{"formula": "VPdSi (vanadium palladium silicide)", "sg": "P6_3/mmc", "xc": "vdW-DF-cx", "remark": "doubtful: it includes the strain energy of another functional's geometry", "formation enthalpy [eV atom⁻¹]": -0.40}
{"formula": "Rb5NaSOTe", "sg": "P4mm", "xc": "LAK", "formation enthalpy [eV atom⁻¹]": -1.15}
{"formula": "Mg2SiGeSb4", "sg": "I-4", "xc": "r²SCAN+rVV10", "formation enthalpy [eV atom⁻¹]": -0.10}
{"formula": "intermetallic Hf3TaNi2", "sg": "Fmm2", "xc": "r²SCAN+rVV10", "formation enthalpy [eV atom⁻¹]": -0.29}
{"formula": "intermetallic SrCd3Ga", "sg": "I4mm", "xc": "MACE-MPA-0 (machine-learned potential)", "formation enthalpy [eV atom⁻¹]": -0.30}
{"formula": "intermetallic YMnIr2Al", "sg": "I-4m2", "xc": "AM05", "remark": "not the ground state", "formation enthalpy [eV atom⁻¹]": -0.51}
{"formula": "SrCaAgAs", "sg": "F-43m", "xc": "PBEsol", "formation enthalpy [eV atom⁻¹]": -0.71}
{"formula": "Ag2CdSiS2Se2", "sg": "Fmm2", "xc": "HSE06", "formation enthalpy [eV atom⁻¹]": -0.52}
{"formula": "KIrTe2 (potassium iridium telluride)", "sg": "P-3m1", "xc": "r²SCAN", "formation enthalpy [eV atom⁻¹]": -0.65}
{"formula": "intermetallic Sc3Ru2Ir", "sg": "P4/mmm", "xc": "r²SCAN", "formation enthalpy [eV atom⁻¹]": -0.79}
{"formula": "In3AlSbAs3", "sg": "Cm", "xc": "PET-OMat-S (machine-learned potential)", "formation enthalpy [eV atom⁻¹]": -0.23}
{"formula": "LaFe2Si (lanthanum iron silicide)", "sg": "R-3m", "xc": "r²SCAN", "formation enthalpy [eV atom⁻¹]": -0.25}
{"formula": "Al2Ga2SiO8", "sg": "C2/m", "xc": "LDA", "remark": "doubtful: it includes the strain energy of another functional's geometry", "formation enthalpy [eV atom⁻¹]": -2.91}
{"formula": "LiIn3Sb2Te2", "sg": "P-4m2", "xc": "r²SCAN+SOC", "formation enthalpy [eV atom⁻¹]": -0.51}
{"formula": "CdHgZn6Te8 (cadmium mercury zinc telluride)", "sg": "P3m1", "xc": "PBEsol", "formation enthalpy [eV atom⁻¹]": -0.35}
{"formula": "YSc2In3Te6 (yttrium scandium indium telluride)", "sg": "C2/m", "xc": "r²SCAN+SOC", "formation enthalpy [eV atom⁻¹]": -1.05}